Calculated properties

Q: What does DFT (r2SCAN) give for La2Ni3ZnSi4 in P-4m2?
A: The D_calc is 6.34 g/cm3, the energy above the convex hull of competing phases is 4 meV per atom, the cohesive energy is 4.93 eV per atom and the total density of states (TDOS) at EF is 0.39 per eV per atom.

Task: estimate the DFT (r2SCAN) result for tetragonal Pd2GdNaF8 in I422, tetragonal (remark: the magnetic order is undecided).
Answer: largest atomic magnetic moment 6.88 μB, saturation magnetic polarisation Js 0.50 T and energy gain of the FM state over the most stable alternative spin configuration 0.0 meV per magnetic atom

Task: estimate the Boltzmann equation in r2SCAN, with Nb's mass set to 180.9 result for double perovskite NbErSr2O6 (temperature: 300, mass of: Nb, mass: 180.9).
Answer: coherence fraction κC/(κP + κC) at room temperature from r2SCAN BTE calculations with one element's mass modified 16.00 %, four-phonon scattering fraction for heat-carrying modes at room temperature from the Boltzmann transport equation with r2SCAN and an altered atomic mass for one element 11.0 %, mean free path Λ50 at which the normalized cumulative κ_lat reaches 0.5 (r²SCAN BTE, one element's mass modified, T = 300 K) 17.7 nm, κph,a (300 K, r2SCAN BTE, modified mass for one atomic species) 3.10 W m⁻¹ K⁻¹, κL along b at room temperature (r2SCAN, phonon BTE, modified mass for one element) 3.09 W m⁻¹ K⁻¹ and κL along c at room temperature (r2SCAN BTE, mass of one atomic species changed) 3.30 W m⁻¹ K⁻¹

Q: What does DFT (r2SCAN) give for Sc4GaS3 in Cmmm (spin-orbit: if heavy)?
A: The minimum over directions of the phonon-limited resistivity ρ at room temperature (r2SCAN, with SOC correction if any) is 26.32 μΩ-cm, the resistivity along the most resistive direction divided by that along the least resistive (r²SCAN, any spin-orbit correction included) is 1.41, the phonon-limited resistivity at 77 K from the Ziman formula (r2SCAN, including any spin-orbit correction) is 3.48 μΩ-cm, the r2SCAN phonon-limited temperature coefficient of resistivity α at room temperature with any correction for spin-orbit coupling is 0.385 % per K, the Drude scattering time τ at room temperature is 11.0 fs and the Drude plasma frequency calculated with r2SCAN is 3.76 eV.

Task: estimate the DFT (r2SCAN) result for hexagonal ZrBaSi3O9 in P-6c2, hexagonal.
Answer: E_form -3.29 eV per atom

Q: What does hybrid DFT (HSE06) give for tetragonal PbSrLi2O4 in I-42m, tetragonal?
A: The calculated minimum direct energy gap is 2.95 eV.

Q: What does DFT (r2SCAN) give for tetragonal SnBe2SiSb4 in I-4, tetragonal?
A: The maximum directional lattice thermal conductivity at room temperature from the Boltzmann transport equation with r2SCAN is 27.14 W m⁻¹ K⁻¹.

Task: estimate the r2SCAN+rVV10 result for tetragonal Pb2IClF2 in P4mm, tetragonal.
Answer: E_form -1.88 eV per atom

Q: What does Boltzmann equation in the hybrid HSE06 give for triclinic Cu3Ag3P2S8 in P1, triclinic (temperature: 300)?
A: The average lattice thermal conductivity at room temperature from the Boltzmann transport equation (HSE06) is 0.69 W m⁻¹ K⁻¹, the lattice contribution to the thermal conductivity at room temperature, minimized over direction (Boltzmann equation, HSE06 hybrid functional) is 0.62 W m⁻¹ K⁻¹, the κL anisotropy (max/min) at room temperature from the HSE06 phonon BTE is 1.21 and the mean ratio of phonon linewidth to phonon frequency at room temperature from the Boltzmann equation with HSE06 force constants is 7.02 %.

Task: estimate the HSE06, with r2SCAN's spin-orbit correction result for rhombohedral InBi3Se6 in R3m, rhombohedral.
Answer: calculated photodiode Eg 0.37 eV

Q: What does G0W0@r2SCAN give for orthorhombic ScPrO3 in Pnma, orthorhombic (remark: 4f levels left out)?
A: The calculated minimum direct G0W0 band gap without excitonic effects is 6.87 eV.

Task: estimate the DFT (r2SCAN) result for the (001) surface of K2Zn3SiAs4 in Ibam (remark: may be polar).
Answer: surface energy per unit area 0.73 J/m²

Q: What does DFT (r2SCAN) give for HgBi2 in P-3m1?
A: The calculated VBM–CBM gap is 0.00 eV.

Q: What does DFT (r2SCAN) give for tetragonal CoTbC in P42/mmc, tetragonal?
A: The bulk elastic modulus is 137 GPa.

Q: What does G0W0@r2SCAN give for orthorhombic Zn2MgS3 in Cmc21, orthorhombic (start: r²SCAN)?
A: The minimum direct gap from r²SCAN-based G₀W₀ is 4.28 eV and the energy difference between the lowest direct and fundamental quasiparticle gaps (G₀W₀, r²SCAN starting point) is 0.00 eV.

Task: estimate the hybrid DFT (HSE06) result for trigonal Y2O2CN2 in P-3m1, trigonal.
Answer: calculated minimum direct energy gap 5.21 eV

Q: What does hybrid DFT (HSE06) give for monoclinic Cr2MnK2Se6 in C2/m, monoclinic?
A: The calculated VBM–CBM gap is 0.52 eV.

Task: estimate the r2SCAN+rVV10 result for monoclinic Nb5Se8 in C2/m, monoclinic.
Answer: largest atomic magnetic moment 0.88 μB, saturation magnetic polarisation Js 0.00 T, Fermi-level spin polarization magnitude 0.00 % and energy gain of the FM state over the most stable alternative spin configuration -74 meV per magnetic atom

Task: estimate the r2SCAN+U result for monoclinic Ti3Cu2O8 in C2/m, monoclinic.
Answer: magnetization M 0.00 Bohr magnetons per atom

Q: What does PBE0 give for orthorhombic Dy2SrO4 in Pnma, orthorhombic (remark: 4f levels left out)?
A: The calculated minimum direct energy gap is 6.00 eV and the calculated Eg (with SOC) is 5.99 eV.

Q: What does Boltzmann equation in r2SCAN+U, with Ba's mass set to 87.6 give for double perovskite MoNiBa2O6 (temperature: 300, grain: 50, mass of: Ba, mass: 87.6)?
A: The r2SCAN+U BTE mode-averaged phonon linewidth normalized by frequency at room temperature with mass substitution on one element is 1.36 %, the coherence fraction κC/κL at room temperature (r2SCAN+U, BTE, one element's mass changed) is 3.61 %, the 4ph share of the total scattering rate of heat-carrying phonons at room temperature (r2SCAN+U phonon BTE, mass substitution on one element) is 8.4 % and the phonon MFP at 50% κL accumulation at room temperature from the r2SCAN+U BTE with the atomic mass of one element modified is 28.7 nm.

Task: estimate the DFT (r2SCAN) result for monoclinic LiLaC2N4 in P21/m, monoclinic.
Answer: bulk elastic modulus 82 GPa

Task: estimate the r2SCAN+rVV10 result for trigonal AgTmTe2 in P-3m1, trigonal (remark: 4f moments left out).
Answer: magnetization M 0.00 Bohr magnetons per atom

Q: What does DFT (r2SCAN) give for cubic HgCu4Tb in F-43m, cubic?
A: The D_calc is 11.16 g/cm3, the energy above the convex hull of competing phases is -29 meV per atom and the total density of states (TDOS) at EF is 0.44 per eV per atom.